Compound, Symmetry, Case, Theory, Remark, Result
reaction [Co(H2O)6]³⁺ + H3SiO4⁻ ⇌ [Co(H3SiO4)(H2O)5]²⁺ + H2O in aqueous solution, -, "ligand, in any protonation state: silicate", ωB97M-V/C-PCM//B3LYP-D4 with no outer waters, the same calculation in ωB97M-V/SMD missed its lab check, log K for binding at 25 °C 34.3
t-HfO2 (P42/nmc) with 9.38% N on the anion sites and 4.69% compensating O vacancies (per O site), -, "no applied stress or strain, modeled with a Hf32O55N6 cell", HSE06 on r2SCAN+rVV10 geometries, the same calculation in r2SCAN+rVV10 missed its lab check, energy relative to the polar o-phase (Pca2_1) -9.8 meV per formula unit
"dissociative attachment of a free electron to SiHF2Br (gas phase, products SiHFBr⁻ and F)", -, -, PBE0-D3(BJ)//ωB97X-D3(BJ), not checked against measurements, "E_th (thermochemical, 0 K) 4.39 eV"
the gas-phase dissociative ionization e⁻ + PO2I → PO2⁺ + I + 2 e⁻, -, -, B2GP-PLYP-D3(BJ)//ωB97X-D3(BJ), not checked against measurements, "E_th (thermochemical, 0 K) 12.88 eV"
reaction CoCp(CO)2* + H* → Co(CO)2* + CpH* on Co/Si-terminated CoSi(100), -, -, harmonic transition-state theory on rev-vdW-DF2, "this method missed its lab check on barriers; only an estimate, as no saddle converged", "common logarithm of the rate constant of the forward reaction in s⁻¹ per site, at 200 °C and unit coverages 3.0; common logarithm of the rate constant of the forward reaction in s⁻¹ per site, at 300 °C and unit coverages 5.0; common logarithm of the rate constant of the forward reaction in s⁻¹ per site, at 400 °C and unit coverages 6.5; log10 of the reverse rate constant in s⁻¹ at 300 °C, per site at unit coverages 0.8"
Mo3Si, "Pm-3n, no. 223", interstitial Si, RPBE, "the same calculation in r2SCAN missed its lab check on diffusion in compounds; its lowest form is Si on Mo's site plus Mo interstitial; a lower path may exist; the path's top is no true saddle, so the barrier is a little low", "activation energy for migration 0.54 eV; activation energy for diffusion (formation + migration), stoichiometric crystal at 300 °C 6.42 eV; saddle-point energy relative to the unreconstructed defect 0.06 eV"
OH-terminated amorphous HfO2 (6.7 OH nm⁻²), -, "reaction Hf(NEtMe)4 → HfC12H32N4(H)* (in which the surface's O-H bond parts, with what it took from the surface in brackets; Hf(NEtMe)4 = tetrakis(ethylmethylamido)hafnium) at a full inhibitor layer of acetic acid (bound by AcOH + OH* → C2H3O2* + H2O; 6.7 per nm²), less one molecule per cell,, 1.19 nm² periodic slab model", HSE06-D3(BJ)//r2SCAN+rVV10, not checked against measurements; crowded by its periodic images; one patch of a glass that a learned potential made, "E_TS − E_IS, with the adsorbed state as initial state (IS) 0.96 eV"
Mo3Al, "Pm-3n, no. 223", "neutral Al-site vacancy, Al chemical potential set to that of the pure element", PBEsol on rescaled r2SCAN geometries, not checked against measurements, energy of formation 3.75 eV